{"formula": "SiH2Cl2 on Co/Si-terminated CoSi(100)", "xc": "detailed balance with unit sticking on r2SCAN+rVV10//rev-vdW-DF2", "remark": "the same calculation in rev-vdW-DF2 missed its lab check on binding energies; some starts fell apart, so it may be short-lived; the slab's lower magnetic state isn't used", "log10 of the desorption rate constant in s⁻¹ (200 °C)": -2.5, "log10 of the desorption rate constant in s⁻¹ (300 °C)": 0.8, "log10 of the desorption rate constant in s⁻¹ (400 °C)": 3.1}
{"formula": "MoF3 adsorbed on Mo(110)", "xc": "detailed balance with unit sticking on RPBE//rev-vdW-DF2", "remark": "the same calculation in rev-vdW-DF2 missed its lab check on binding energies; some starts fell apart, so it may be short-lived", "log10 of the desorption rate constant in s⁻¹ (200 °C)": -13.5, "log10 of the desorption rate constant in s⁻¹ (300 °C)": -8.0, "log10 of the desorption rate constant in s⁻¹ (400 °C)": -4.2}
{"formula": "SiH3Br adsorbed on Si-terminated ZrSi2(021) (axes c < a < b)", "xc": "detailed balance with unit sticking on rev-vdW-DF2", "remark": "this method missed its lab check on binding energies", "log10 of the desorption rate constant in s⁻¹ (200 °C)": 10.9, "log10 of the desorption rate constant in s⁻¹ (300 °C)": 11.7, "log10 of the desorption rate constant in s⁻¹ (400 °C)": 12.3}
{"formula": "CpH on the Hf/N-terminated HfN(100) surface", "xc": "detailed balance with unit sticking on r2SCAN+rVV10//rev-vdW-DF2", "remark": "the same calculation in rev-vdW-DF2 missed its lab check on binding energies; the program warned about an electronic state", "log10 of the desorption rate constant in s⁻¹ (200 °C)": -6.1, "log10 of the desorption rate constant in s⁻¹ (300 °C)": -1.9, "log10 of the desorption rate constant in s⁻¹ (400 °C)": 1.0}